When NbSe<sub>2</sub> (space group R-3m) is calculated with DFT-LDA, the near-Fermi-level density of states (DOS, window half-width ≈ 0.4 eV) is 0.545 states/eV per atom. We ran PBEsol+DMFT on TiWMoCo (space group Imm2) and found that its maximum PM-phase persistent d-shell moment is 0.468 μB, its largest instantaneous d-electron local moment is 1.728 μB and its quasi-particle mass in units of the bare band mass is 1.414. We ran HSEsol on MnCoGe (space group P63/mmc) and found that its magnetic moment per atom is 1.49 μ_B/atom. Measurements on it find a saturation moment per atom of 0.92 μB (Ni2In type, approximate). When Cu<sub>3</sub>AsSe<sub>2</sub>S<sub>2</sub> (space group Cmm2) (superlattice period 1 + 1) is calculated with r2SCAN+D4, the near-Fermi-level density of states (DOS, window half-width ≈ 0.4 eV) is 0.401 states/eV per atom.